DFT results

| compound | system | theory | length of the new Ga-Si bond in the product [Å] | length of the new C-Si bond in the product [Å] |
|---|---|---|---|---|
| otherwise H-saturated Si(110) | reaction Ga(CH3)3(g) → Ga(CH3)2* + CH3* (dissociative adsorption) at two top atoms that face each other across a trough (bare Si and bare Si), surface cell area 1.25 nm² | r2SCAN+rVV10 | 2.42 | 1.90 |